DFT results

At the harmonic transition-state theory on RPBE//rev-vdW-DF2 level, the formation of MoNI* and I* from MoNI2* on the Mo/N-terminated β-Mo2N(001) slab (remark: the saddle has no imaginary mode on a rigid slab) shows a lg(k_fwd/s⁻¹) at 200 °C of 11.9, a lg(k_fwd/s⁻¹) at 300 °C of 12.0, a lg(k_fwd/s⁻¹) at 400 °C of 12.0 and a log10 of the reverse reaction rate per site in s⁻¹ at unit coverages and 300 °C of 5.5.
At the ωB97M-V/SMD//B3LYP-D4 level, the aqueous cleavage of the Si-O bond of Si(OSiH3)2F-OSiH3 (a cluster model of SiO2) by acid hydrolysis with H3O⁺ (3 further explicit waters, etchant at 1 mol/L, associative path) (remark: this method missed its lab check; probably too high, as the hydronium must stay beside the bond) shows a Gibbs free energy barrier at 25 °C (largest rise from the reactants or any preceding minimum) of 102.7 kJ mol⁻¹, a log₁₀(k_TST/s⁻¹) per bond (25 °C, [etchant] = 1 M) of -5.2 and a dilute-limit log k at 25 °C (k = second-order Eyring rate constant per bond in M⁻¹ s⁻¹) of -5.2.
At the DFT-r2SCAN level, substitutional silicon on the aluminum site in copper dialuminide (I4/mcm) shows a relaxation volume in a 192-site supercell of -1.6 Å^3, a d_min(defect–Cu) of 2.51 Å and a Bader charge of the Si defect atom of -0.69 e.
According to DFT-r2SCAN, an In atom (bonded to 5 O; to 6 O without the defect; 2.31 Å from the defect) at an O vacancy (charge 0; the missing O was bonded to 3 In; nearest metals In at 1.9 Å, In at 2.0 Å, In at 2.3 Å, In at 3.5 Å and In at 3.8 Å) in amorphous In-Ga-Zn-O (In:Ga:Zn = 10:1:1) (remark: not checked against measurements; a learned potential made the glass; it may ionize in a larger cell; with the core hole its sign may differ) has an initial-state chemical shift of the In 1s binding energy from its mean in the defect-free film of -0.21 eV and an initial-state In 1s core-level shift (CLS) from the same atom's binding energy in the pristine structure of 0.51 eV.
At the LDA on r2SCAN geometries level, 1/2[1-10](111) slip in cadmium telluride (F-43m) (on the shuffle plane, electron density ne = 10×10²⁰ /cm³ (free carriers)) (remark: not checked against measurements) shows an unstable SFE with both in-plane and out-of-plane relaxation of 198 mJ/m².
At the DFT-r2SCAN level, an O atom (bonded to 1 In, 1 Ga and 1 Zn; 3.36 Å from the defect) at interstitial H (charge +1; as a hydroxyl; nearest metals Zn at 2.4 Å, In at 2.5 Å, Zn at 2.8 Å, Zn at 2.9 Å and Ga at 3.2 Å) in low-density non-crystalline InGaZnO4 (mass density 4.75 g/cm³) (remark: such values missed their lab check; a learned potential made the glass; includes a lasting rearrangement of the glass) shows a C_Q(¹⁷O) of 4.79 MHz and an electric-field-gradient (EFG) asymmetry η of 0.25.
At the DFT-HSE06 level, LaRu4B4 (P42/n) (r2SCAN structure) shows a ρ₀λ product along a (constant mean free path approximation) of 23.4 ×10⁻¹⁶ Ω m², a ρλ along the c axis at constant λ of 14.6 ×10⁻¹⁶ Ω m² and a constant-mean-free-path ρλ (harmonic mean over the three principal axes) of 19.5 ×10⁻¹⁶ Ω m².
At the B2GP-PLYP-D3(BJ)//ωB97X-D3(BJ) level, the gas-phase dissociative ionization e⁻ + InMe(NMe2)2 → InMe(NMe2)⁺ + NMe2 + 2 e⁻ (remark: not checked against measurements) shows a reaction threshold energy from thermochemistry at 0 K of 8.56 eV.
According to DFT-r2SCAN, Te on O's site in β-Ga2O3 (C2/m) (charge 0, on the O site with 3 Ga at 1.84 to 1.94 Å) (remark: such values missed their lab check) has an O 1s ΔBE (initial state, defective minus perfect crystal, 2-atom average at 2.8 Å from the defect center) of -0.20 eV, an O 1s ΔBE (initial state, defective minus perfect crystal, 2-atom average at 2.9 Å from the defect center) of -0.30 eV, an O 1s binding energy shift relative to defect-free bulk in the initial-state approximation (single atom 3.0 Å from the defect centre) of -0.09 eV, an O 1s binding energy shift relative to defect-free bulk in the initial-state approximation (single atom 3.1 Å from the defect centre) of 0.05 eV, an O 1s ΔBE (initial state, defective minus perfect crystal, 2-atom average at 3.2 Å from the defect center) of -0.08 eV and an O 1s binding energy shift relative to defect-free bulk in the initial-state approximation (single atom 3.3 Å from the defect centre) of 0.14 eV.
According to PBE0-D3(BJ)/SMD//B3LYP-D4 with 12 explicit outer waters, the aqueous equilibrium [SiF2(OH)3]⁻ ⇌ [SiO2F2]²⁻ + H2O + H⁺ (remark: the same calculation in ωB97M-V/SMD missed its lab check; the method's mean absolute error on like measurements is 2.2 log units) has a pKa (25 °C) of 7.7.
At the DFT-r2SCAN level, CoSn-type NiIn (remark: not checked against measurements) shows an a-axis Drude plasma energy squared of 8.86 eV² and a c-axis Drude plasma energy squared of 62.4 eV².
At the r2SCAN+rVV10 level, polar o-HfO2 with 6.25% of the cations replaced by Ce (zero external stress, random alloy modelled by one Hf30Ce2O64 SQS) shows a crystallographic density of 10.282 g/cm3 and an effective infrared-active mode frequency of 303 cm-1.
According to r2SCAN+rVV10 on rescaled r2SCAN geometries, F bound to the N vacancy in zirconium nitride (Fm-3m) (nearest neighbors of F: 6 Zr) (remark: not checked against measurements) has a vacancy trapping energy of interstitial fluorine neglecting zero-point energy (positive when trapping is favorable) of 2.92 eV and an energy released when the vacancy captures an interstitial F atom (positive if exothermic, with r²SCAN zero-point correction) of 2.97 eV.
According to HSE06 on r2SCAN geometries, B-substituted InGaZnO4 (R3m, 25% of the In sublattice, 3.1×10²¹ cm⁻³) (crystal with separate Ga and Zn layers, neutral dopants in a periodic supercell, undoped r2SCAN lattice parameters, Cs site symmetry, without SOC) (remark: not checked against measurements) has a calculated host Eg without dopants of 2.996 eV.
According to LAK on r2SCAN geometries, a Zn atom (bonded to 4 O; 3.89 Å from the defect) at interstitial H (charge +1; as a hydroxyl; nearest metals Ga at 2.2 Å, Zn at 2.4 Å, Zn at 2.5 Å, Zn at 2.6 Å and Ga at 2.7 Å) in gallium zinc oxide (amorphous, 1 Ga per 1 Zn) (remark: such values missed their lab check; a learned potential made the glass) has a ⁶⁷Zn quadrupole coupling constant (C_Q) of 9.9 MHz.
At the PBE0-D3(BJ)//ωB97X-D3(BJ) level, the gas-phase dissociative electron attachment e⁻ + PH(NMe2) → PH⁻ + NMe2 (remark: not checked against measurements) shows a reaction threshold energy from thermochemistry at 0 K of 1.92 eV.